Computed values

At the PBE level, Sr2ZrTiO6 (P4/mmm) (remark: doubtful) shows a hole effective mass (harmonic mean over directions) of 1.331 m0. According to r2SCAN, PbTeO3 (No. 11) (+1% uniaxial strain along [010]) has a hole effective mass (harmonic mean over directions) of 2.207 m0, an E_strained − E_unstrained of 0.249 meV per atom and a uniaxial stress σ (positive in tension) of 0.676 GPa. At the rSCAN level, ordered MgGe0.5Si0.5N2 (No. 7) (+2% uniaxial strain along [100], other dimensions held) shows a hole effective mass (harmonic mean over directions) of 1.605 m0. According to PW91, RbInTi2O6 (No. 121) (at 4 GPa) has a hole effective mass (harmonic mean over directions) of 1.295 m0. At the LDA level, GeTi3O8 (No. 160) (+3.6% biaxial strain in the (0001) plane, other dimensions held) (remark: doubtful) shows a hole effective mass (harmonic mean over directions) of 1.464 m0. At the PBE level, C5Si (No. 156) shows a hole effective mass (harmonic mean over directions) of 0.536 m0. According to r2SCAN, Y2TaSbO8 (No. 8) (remark: doubtful) has a hole effective mass (harmonic mean over directions) of 2.064 m0. According to r2SCAN, ordered Ge2.5Si0.5N4 (No. 82) (+2% biaxial strain in the (001) plane) (remark: doubtful) has a hole effective mass (harmonic mean over directions) of 1.504 m0. At the LDA level, KMgYN2 (No. 115) (at 1 GPa) shows a hole effective mass (harmonic mean over directions) of 2.156 m0. According to PBE, Ba2ZrTiO6 (P4/mmm) has a hole effective mass (harmonic mean over directions) of 1.210 m0. At the PBEsol level, K2BaMgP2O8 (No. 164) shows a hole effective mass (harmonic mean over directions) of 2.412 m0, a Voigt–Reuss–Hill shear modulus of 49.22 GPa, a VRH-averaged elastic modulus E of 122.9 GPa, a C11 of 167.9 GPa and a C12 of 63.02 GPa. According to PBE, ordered Sc0.5In0.5N (No. 8) (-1.2% uniaxial strain along [100]) (remark: doubtful) has a hole effective mass (harmonic mean over directions) of 0.861 m0. According to PBEsol, ordered LiTa0.5Nb0.5O3 (No. 146) (-2% biaxial strain in the (0001) plane) has a hole effective mass (harmonic mean over directions) of 1.880 m0, an E_strained − E_unstrained of 6.772 meV per atom and an average in-plane normal stress (+ tensile, − compressive) of -4.906 GPa. At the vdW-DF level, MgSnO3 (No. 99) (on the lattice of MgGeO3) (remark: doubtful) shows a hole effective mass (harmonic mean over directions) of 1.191 m0. At the PBEsol level, CsHgAs3O6 (No. 146) (+1% biaxial strain in the (0001) plane) shows a hole effective mass (harmonic mean over directions) of 0.929 m0, an E_strained − E_unstrained of 0.337 meV per atom and an average in-plane normal stress (+ tensile, − compressive) of 0.482 GPa. According to r2SCAN+D3(BJ), LiAsNF (R3m) has a hole effective mass (harmonic mean over directions) of 1.462 m0. At the PBEsol level, rhombohedral perovskite CsGeBr3 shows a hole effective mass (harmonic mean over directions) of 0.051 m0. According to GFN1-xTB (tight binding), W3MoS4Se4 (Cm) (-1.6% biaxial strain in the (100) plane) (remark: doubtful) has a hole effective mass (harmonic mean over directions) of 0.955 m0. According to PBE+D3(BJ), CdBeH2F2 (No. 65) (remark: doubtful) has a hole effective mass (harmonic mean over directions) of 1.562 m0. At the PBEsol level, ScPb2SbO6 (No. 123) shows a hole effective mass (harmonic mean over directions) of 0.588 m0, a Voigt–Reuss–Hill shear modulus of 85.26 GPa, a VRH-averaged elastic modulus E of 216.8 GPa, a C11 of 264.7 GPa and a C12 of 113.8 GPa. According to r2SCAN, ordered YTa0.5Nb0.5O4 (No. 3) (at 8 GPa) has a hole effective mass (harmonic mean over directions) of 1.813 m0. According to PBE, MgCu2TiO4 (C2/m) (+3% biaxial strain in the (100) plane, other dimensions held) (remark: doubtful) has a hole effective mass (harmonic mean over directions) of 4.000 m0 and an E_strained − E_unstrained of 14.26 meV per atom. At the PBE level, cubic RbZnF3 (+1.5% biaxial strain in the (111) plane) (remark: doubtful) shows a hole effective mass (harmonic mean over directions) of 1.176 m0. According to r2SCAN, PbAl2TiO6 (No. 155) has a hole effective mass (harmonic mean over directions) of 1.671 m0.